ordered Mg0.5Cd0.5S (No. 122) was studied in ensemble Monte Carlo (on r²SCAN's valleys corrected by HSE06), where its mean velocity of electrons over their first 50 nm at 100 kV/cm equals 1.52 10⁷ cm/s and its drift velocity of electrons at 100 kV/cm equals 1.75 10⁷ cm/s.
GeSiSe3 (No. 12) was studied in ensemble Monte Carlo (on r²SCAN's valleys corrected by HSE06), where its mean velocity of electrons over their first 50 nm at 100 kV/cm equals 1.65 10⁷ cm/s and its drift velocity of electrons at 100 kV/cm equals 1.41 10⁷ cm/s.
Within ensemble Monte Carlo (on r²SCAN's valleys corrected by HSE06), half-Heusler LiMgP is found to have a mean velocity of electrons over their first 50 nm at 100 kV/cm of 1.25 10⁷ cm/s and a drift velocity of electrons at 100 kV/cm of 1.35 10⁷ cm/s.
Within ensemble Monte Carlo (on r²SCAN's valleys corrected by HSE06), ordered MgTe0.5Se0.5 (No. 194) (bands: hse06, direction: fastest, kelvin: 300, field: 100, length: 50) is found to have a mean velocity of electrons over their first 50 nm at 100 kV/cm of 1.26 10⁷ cm/s and an electron mobility along the field by Monte Carlo of 190 cm²/(V s).
MgInGaSnP4 (No. 82) was studied in ensemble Monte Carlo (on r²SCAN's valleys corrected by HSE06), where its mean velocity of electrons over their first 50 nm at 100 kV/cm equals 2.83 10⁷ cm/s and its drift velocity of electrons at 100 kV/cm equals 0.87 10⁷ cm/s.
MgIn3SnP5 (P1) (bands: r2scan, direction: fastest, kelvin: 300, field: 100, length: 50) was studied in Monte Carlo on r²SCAN's valleys, where its mean velocity of electrons over their first 50 nm at 100 kV/cm equals 3.92 10⁷ cm/s and its electron mobility along the field by Monte Carlo equals 2600 cm²/(V s).